Task: estimate the DFT (PBEsol) result for MoN (space group P-6m2) (at the lattice parameters of TaN).
Answer: density of electronic states g(E) within roughly 0.2 eV on either side of the Fermi level 0.591 states/eV per atom and mean Fermi velocity ⟨v$_{F}$⟩ 5.832 10⁵ m/s

Q: What does DFT (PBEsol) give for MoWNi (space group P3m1)?
A: The ρλ perpendicular to the c-axis is 6.001 10⁻¹⁶ Ω m² and the ρλ product along [001] is 17.01 10⁻¹⁶ Ω m².

Q: What does DFT (PBEsol) give for Nb$_{3}$VO$_{8}$ (space group Cmmm) (+1.2% uniaxial deformation along [001])?
A: The density of electronic states g(E) within roughly 0.4 eV on either side of the Fermi level is 0.487 states/eV per atom, the near-E$_{F}$ spin polarization is 29.41 %, the max. atomic spin moment m$_{s}$ is 1.881 μ_B, the strain-induced change in total energy is 1.010 meV atom⁻¹ and the applied uniaxial stress (σ > 0 for tension) is 2.689 GPa.

Task: estimate the DFT (PBEsol) result for PbSe (space group F-43m).
Answer: crystallographic density D$_{x}$ 6.082 g cm⁻³, average distance from each atom to its closest neighbor 2.938 Å, cell parameter a 6.786 Å and mean distance between the lead site and the 4 closest atoms 2.938 Å
Experimentally, PbSe (clausthalite, cubic, Fm-3m) has a density of 8.1 g/cm³ (single crystal).

Task: estimate the PBEsol+D3 result for defect chalcopyrite CdAl2S4 (space group I-4) (+2.4% biaxial strain in the (110) plane, other dimensions held) (remark: doubtful).
Answer: hole effective mass (harmonic mean over directions) 1.599 m_e

Task: estimate the PBE+U result for Ni$_{2}$SeO$_{4}$ (space group P4$_{1}$22).
Answer: max. atomic spin moment m$_{s}$ 1.770 μ_B

Task: estimate the DFT-LDA result for PtAl (space group R-3m).
Answer: formation enthalpy -0.8 eV/atom
Experiment gives PtAl (P213) a formation enthalpy of -47.95 kcal/mol (298 K).

Task: estimate the DFT (PBEsol) result for KScHf2O6 (space group Amm2) (remark: doubtful: it includes the strain energy of another functional's geometry).
Answer: formation enthalpy -3.1 eV/atom

Task: estimate the HSE06@PBE result for B2NP (space group C2/m) (at 1 GPa).
Answer: theoretical electronic band gap 0.6 eV

Task: estimate the r2SCAN meta-GGA result for MnCo$_{3}$ (space group Pm-3m).
Answer: cell parameter a 3.608 Å, crystallographic density D$_{x}$ 8.195 g cm⁻³ and average distance from each atom to its closest neighbor 2.551 Å

Q: What does WC give for ordered W$_{0.75}$Mo$_{0.25}$ (space group P2/m) ([001]–[010] shear strain: +4.5%)?
A: The theoretical electronic band gap is 0.0 eV.

Task: estimate the PET-OMAD-S (machine-learned potential) result for In$_{5}$AlP$_{2}$Sb$_{4}$ (space group P3m1).
Answer: incompressibility 48 GPa